First-principles data

- AlInAuCuTe4 [I-4, tetragonal], temperature: 300: Boltzmann equation in PET-MAD, on a structure that the potential relaxed and DFT didn't mean relative phonon linewidth at 300 K (BTE, machine-learning potential) 13.34 %
- Cs3InAs2 (cesium indium arsenide) [P2_1/c, monoclinic], temperature: 300: Boltzmann equation in PET-MAD, on a structure that the potential relaxed and DFT didn't mean relative phonon linewidth at 300 K (BTE, machine-learning potential) 10.90 %
- BaZnBr4 [P21/c], temperature: 300: Boltzmann equation in PET-MAD, on a structure that the potential relaxed and DFT didn't mean relative phonon linewidth at 300 K (BTE, machine-learning potential) 8.77 %
- Cs2NaV3O9 (cesium sodium vanadium oxide) [P2_13, cubic], temperature: 300: Boltzmann equation in PET-MAD, on a structure that the potential relaxed and DFT didn't mean relative phonon linewidth at 300 K (BTE, machine-learning potential) 13.20 %
- CsKSb [R-3m], temperature: 300: Boltzmann equation in PET-MAD, on a structure that the potential relaxed and DFT didn't mean relative phonon linewidth at 300 K (BTE, machine-learning potential) 8.04 %
- KLi2P9 [P1], temperature: 300: Boltzmann equation in PET-MAD, on a structure that the potential relaxed and DFT didn't mean relative phonon linewidth at 300 K (BTE, machine-learning potential) 8.15 %
- LiMnAlF6 (lithium manganese aluminum fluoride) [P321, trigonal], temperature: 300: Boltzmann equation in PET-OMat, on a structure that the potential relaxed and DFT didn't mean relative phonon linewidth at 300 K (BTE, machine-learning potential) 3.92 %, off-diagonal share of the lattice thermal conductivity at 300 K in an MLIP-based BTE calculation 24.49 %, Γ_4ph/Γ_total of heat-carrying modes (300 K, BTE, ML potential) 7.1 %, cutoff MFP giving half of the total lattice thermal conductivity at 300 K by the BTE with a machine-learned force field 16.7 nm